orthorhombic copper iron oxide (CuFeO<sub>3</sub>) (space group Cmmm, no. 65) | r²SCAN+U | mean atomic volume: 10 Å³ per atom
hexagonal hafnium zirconium nitride (Hf<sub>3</sub>ZrN<sub>4</sub>) (space group P-6m2, no. 187) | r2SCAN | volumetric mass density: 12.06 g/cm^3 | E<sub>hull</sub> (compound itself excluded from the hull): 0 meV per atom | cohesion energy: 7.43 eV atom⁻¹ | Fermi-level density of states: 0.08 per eV per atom